Computed values

- 4H-SiC [P63mc], N on C's site next to interstitial N, 4H polytype, charge +1, Cs symmetry: HSE06 at r2SCAN's lattice bond length N-C (at the defect) 1.380 Å, mean distance from N to 2 Si neighbours (for the defect's N nearest to Si) 1.846 Å
- C [Fd-3m], interstitial N, charge 0, C2v symmetry: RPBE at r2SCAN's lattice bond length N-C (the shortest at the defect) 1.274 Å
- a-InGaZnO4 (6.9 OH/nm²), N atom (in C2H7GaNO; bonded to 2 C and Ga, and to Ga of the surface) of the adsorbed product of the step O-Ga(NMe2)2* + H2O → O-Ga(NMe2)(OH)* + HNMe2 (earlier: Ga(NMe2)3 monomer binds at O-H and loses NMe2 as HNMe2), 0.86 nm⁻² coverage: r2SCAN+rVV10 (remark: one small patch, and a learned potential made the glass; the surface is metastable, as it has a lower form; the product may have lower forms) bond length N-C 1.47 Å, bond length N-Ga 2.01 Å, bond length N-Ga (to the surface) 2.01 Å, height above the adsorbate-free surface's top heavy atom 0.6 Å
- clean m-ZrO2(-111), N atom (bonded to 2 C and Sn, and to Zr of the surface; one of 2 alike) of intact adsorbed Sn(NMe2)4, 0.75 nm⁻² coverage: r2SCAN+rVV10 bond length N-C 1.47 Å, bond length N-Sn 2.17 Å, bond length N-Zr (to the surface) 2.31 Å, height above the adsorbate-free surface's top heavy atom 1.4 Å
- bare GaAs(110), N atom (bonded to 2 C and Zr; one of 2 alike) of intact adsorbed ZrCp(NMe2)3, coverage 0.74 per nm²: r2SCAN+rVV10 bond length N-C 1.45 Å, bond length N-Zr 2.08 Å, height above the adsorbate-free surface's top heavy atom 4.7 Å
- Si0.5Ge0.5(100)-(2×1), with one H on each dimer atom, N atom (in C6H18AlN3; bonded to 2 C and Al, and to Si of the surface) of reacted Al(NMe2)3 (inserted into a surface Ge-Si bond), coverage 0.82 per nm²: r2SCAN+rVV10 (remark: one random arrangement of the alloy; other products may be lower) bond length N-C 1.49 Å, bond length N-Al 2.05 Å, bond length N-Si (to the surface) 1.85 Å, height above the adsorbate-free surface's top heavy atom 1.8 Å